Within r2SCAN+rVV10, Gd-substituted AlN in the layered hexagonal phase, kept flat, with Gd at 16.7% cation-site occupancy (pinned to the wurtzite polymorph's (0001) surface mesh, biaxial in-plane strain of -3%, cation disorder from a single Al40Gd8N48 SQS) is found to have an effective coordination number around Al of 3.4, an average bond length of Al of 1.843 Å, an effective coordination number around Gd of 3.9, an average bond length of Gd of 2.273 Å, an effective coordination number around N of 3.0 and an average bond length of N of 1.853 Å. an interstitial H2O (molecular or as 2 OH) in amorphous InGaZnO4 quenched at 3 K/ps (at a site beside a void where it rests at charge 0 as two hydroxyls, with O bonded to Zn at 2.17 Å, In at 2.21 Å, Ga at 2.31 Å, and O bonded to Ga at 1.99 Å, In at 2.15 Å, Fermi level at the conduction band minimum, against water vapour) was studied in HSE06 (relaxed in HSE06) (remark: a learned potential made the glass; not checked against measurements, and a related check on crystals missed; without dispersion; one site in one model), where its formation energy in charge state 0 equals -0.80 eV. Within DFT (r2SCAN), cadmium-doped wurtzite ZnO (25% of cation sites) ((0001) film, biaxial strain ε = -1%, one quasi-random cation arrangement in a Zn36Cd12O48 cell) (remark: not checked against measurements) is found to have a piezoelectrically stiffened longitudinal sound velocity along the c axis of 5.99 km/s. the aqueous conversion of [Zr(C2H4NO2)2(OH)2(H2O)] (capped octahedral, singlet, ligand bound by 2 amine N and 2 carboxyl O) to [Zr(C2H4NO2)(C2H5NO2)(OH)3] (octahedral, singlet, ligand bound by 1 amine N and 2 carboxyl O, protonated at amine N) (balanced by liquid water; ligand, in any protonation state: glycinate) was studied in ωB97M-V/SMD//B3LYP-D4 with no outer waters (remark: not checked against measurements), where its ΔG°(25 °C) equals 5.2 kJ/mol. the Y-Pt-In compound YPtIn in P-62m, hexagonal (structure optimized with r2SCAN) was studied in PBEsol + Boltzmann transport with a constant mean free path (remark: the same calculation in r2SCAN missed its lab check; so anisotropic that a polycrystal's value can lie far from the mean), where its effective carrier density derived from the magnitude of the averaged Hall coefficient at 295 K equals 1.18 ×10²² cm⁻³ and its μH/λ at 295 K (mean free path λ in nm) equals 3.47 cm²/Vs. the polar Pca2₁ phase of HfO2 with 3.12 cat.% Ba and compensating vacancies on 1.56% of O sites (epitaxially strained to the (001) plane of the polar phase at -2% biaxial strain, in its own lowest-energy orientation, single Hf31BaO63 SQS) was studied in r2SCAN+rVV10, where its effective coordination number around Ba equals 6.8, its average bond length of Ba equals 2.591 Å, its effective coordination number around Hf equals 6.6, its average bond length of Hf equals 2.127 Å, its effective coordination number around O equals 3.3 and its average bond length of O equals 2.127 Å. the gas-phase reaction SiI3OC(CH3)(CHC(CH3)(O)) → CH3CCC(CH3)O + SiI3OH was studied in optB88-vdW//PBE0-D3(BJ) (remark: not checked against measurements), where its ΔH_298K of reaction equals 156.3 kJ/mol. Within r2SCAN+rVV10//rev-vdW-DF2, the reaction Ru(dmbd)* → Ru* + dmbd* on Al-terminated RuAl(100) (dmbd: 2,3-dimethylbutadiene) (remark: this method puts whole depositions too far uphill) is found to have a reaction energy at infinite separation of the adsorbed species of 1.06 eV. AlHMe2 adsorbed on bare Ge(100), with buckled dimers (p(2×2)) (molecular adsorption, coverage 0.78 nm⁻²) was studied in HSE06-D3//r2SCAN+rVV10 (remark: the same calculation in r2SCAN+rVV10 missed its lab check; counts from the monomer, though the vapour can be largely dimers; at best metastable, as a reacted form is lower in r2SCAN+rVV10), where its E_ads (negative for stable adsorption) equals -1.21 eV. splitting of chemisorbed Al(C2H5) into a aluminum adatom and adsorbed C2H5 on IrAl(110) with a mixed aluminum/iridium termination was studied in rev-vdW-DF2 (remark: this method puts whole depositions too far uphill), where its reaction energy at infinite separation of the adsorbed species equals 0.70 eV. The reaction [C2H6N]* + MoCl5 → Cl* + [C2H6N]MoCl4* at a full inhibitor layer of (dimethylamino)trimethylsilane (bound by SiMe3(NMe2) → SiC3H9* + C2H6N*; 0.8 per nm²) on bare amorphous HfO2 (1.19 nm² cell, gas at 10 Pa) was studied in transition-state theory on HSE06-D3(BJ)//r2SCAN+rVV10 (remark: not checked against measurements; from a constrained structure, not a true saddle; one patch of a glass that a learned potential made; the true top may be higher; with estimated vibrations), where its Arrhenius Ea of the reaction from the adsorbed state at 400 °C equals 2.17 eV, its common logarithm of the forward reaction rate coefficient (per second, from the adsorbed state) at 400 °C equals -3.1, its base-10 logarithm of the reverse rate coefficient in s⁻¹ at 400 °C equals -2.9 and its log10 of the reactive sticking probability at 400 °C equals 0.0. HfCl4 adsorbed on a full inhibitor layer of hexanethiol (bound by HexSH → C6H13S* + ½ H2; 6.1 per nm²), less one molecule per cell, on bare Cu(111) (1.48 nm² cell, gas at 10 Pa) was studied in transition-state theory on rev-vdW-DF2//r2SCAN+rVV10 (remark: not checked against measurements; with estimated vibrations), where its log10 θeq of the intact molecule at 250 °C, neglecting reactions equals -9.3. Within r2SCAN on HSE06 geometries, the V_As–H_i center in gallium arsenide (GaAs) (charge -1, spin 1/2, about C1 symmetry, nucleus: H with 1 Ga at 1.58 Å, part of the defect, 2.56 Å from the atom with the most spin) (remark: this charge is never the stable one) is found to have a ¹H isotropic hyperfine coupling constant of 1.33 MHz, an axial component b of the ¹H hyperfine tensor (with A∥ = a + 2b) of 5.31 MHz and a net spin within the atom's Voronoi cell of 0.064 electrons. Zr9Pt11 in I4/m (r2SCAN structure) was studied in r2SCAN with spin–orbit coupling, where its vF (Fermi-surface average) equals 2.37 ×10⁵ m/s. gaseous HI (name: hydrogen iodide) was studied in ωB97M-V//ωB97X-D3(BJ), where its I 5p contribution to the hole orbital after ionisation without geometry relaxation equals 100 % and its RMS radius of the orbital vacated by vertical ionization equals 1.4 Å. Within PBE0-D3(BJ) on r2SCAN+rVV10 geometries, the reaction Si-N + H2S → Si-SH + H-N of one molecule with one Si-N bond in a-Si3N4 (minimum over the sampled bonds of this type) (remark: the same calculation in r2SCAN+rVV10 missed its lab check on reaction energies; a learned potential made the glass; the attacked bond doesn't fully break) is found to have an energy change on reaction, starting from the free gas and the gas-free glass (negative when favoured) of -0.11 eV.